1. (11-20) Co1 Cu1 Pd1 Sn1 surface (P3m1), film thickness 5.8 Å: MACE-MPA-0 (machine-learned potential) surface energy 0.3 J/m²
2. Ge1 Ir1 Ni2 (P4/mmm), neutral V<sub>Ge</sub> center, supercell size: 32 atoms: r2SCAN mean outward shift of the defect site's first shell of neighbours -0.035 Å, largest shift of a host atom 0.043 Å
3. Ba2TiSnO6 (Fm-3m), Al substituting for Sn, 1 in 4: BLYP calculated widest gap near the Fermi level 2.799 eV, calculated gap between filled and empty levels 0.000 eV
4. (001) perovskite InCrO<sub>3</sub> surface, film thickness 7.7 Å: HISS (remark: not the ground state) electron affinity 3.7 eV
5. Ag1 F6 Na1 (R-3), neutral V<sub>Na</sub> center, supercell size: 32 atoms: r2SCAN mean outward shift of the defect site's first shell of neighbours -0.004 Å, largest shift of a host atom 0.040 Å
6. Mn5Si3-type Zr<sub>5</sub>Si<sub>3</sub> (P6<sub>3</sub>/mcm), Fe<sub>Si</sub> center, 1/12 substitution: HSE06 density of states within about 0.4 eV of the Fermi level 0.400 states/eV per atom, spin polarisation near the Fermi level 0.18 %, net spin moment of the cell 2.919 μB, largest spin moment on one atom 3.075 μB
7. (001) scheelite LuNbO<sub>4</sub> surface, film thickness 8.1 Å: PBEsol electron affinity 3.7 eV
8. ordered MnBr<sub>0.5</sub>I<sub>2.5</sub> (Amm2): HSE06 calculated band gap 0.0 eV
9. (100) Ba2 S2 Se2 Ta1 surface (I4/mmm), film thickness 7.2 Å: HSE06 calculated band gap 0.0 eV
10. Mo1 Nb2 Si2 (P4/mbm), Cr<sub>Mo</sub> center, 1/6 substitution: HSE06 density of states within about 0.4 eV of the Fermi level 0.439 states/eV per atom, spin polarisation near the Fermi level 0.49 %, largest spin moment on one atom 3.375 μB
11. ordered Si<sub>0.5</sub>Ge<sub>0.5</sub> (P-4m2), Sn<sub>Ge</sub> center (next to 2 Ge and 2 Si), 1/32 substitution: HSE06 lattice constant a 3.937 Å, lattice constant c 11.13 Å, mean distance from the doped site to its 4 nearest neighbours 2.556 Å, change in volume per atom 0.748 %
12. Ga1 In2 P3 (Cm), Si<sub>P</sub> center (site 1 of 6), with 5.56% silicon: r2SCAN lattice constant a 15.08 Å, lattice constant b 4.062 Å, lattice constant c 9.746 Å, mean distance from the doped site to its 4 nearest neighbours 2.465 Å, change in volume per atom 0.350 %
13. (010) C4 Hf1 Mo1 Ti2 surface (C2/m), film thickness 7.7 Å: r2SCAN surface energy 3.3 J/m²
14. Ag2ClF2 (Fddd), Se substituting for Cl, 1 in 6: HSE06 (remark: doubtful: the cells may differ in a second way, such as a distortion that only some of them made, so their differences needn't come from the stated change) density of states within about 0.4 eV of the Fermi level 0.320 states/eV per atom
15. ordered Ta<sub>2</sub>W<sub>0.5</sub>Mo<sub>0.5</sub>, (110)-oriented slab, around 9 angstroms thick, outermost tungsten swapped out for titanium: r2SCAN density of states within about 0.2 eV of the Fermi level 1.078 states/eV per atom
16. ordered Sn<sub>0.375</sub>Ge<sub>0.625</sub>Se<sub>0.625</sub>Te<sub>0.375</sub> (Cm), As<sub>Se</sub> center (site 1 of 4), 1/10 substitution: HSE06 calculated widest gap near the Fermi level 0.901 eV, calculated gap between filled and empty levels 0.000 eV